1. Ba2Ru3O10 in C2/m: DFT (r2SCAN) average distance from Ba to its 9 nearest neighbors 2.823 Å